DFT results

r2SCAN meta-GGA predicts that ZrNiAl [No. 189] has a formation enthalpy of -0.7 eV/atom.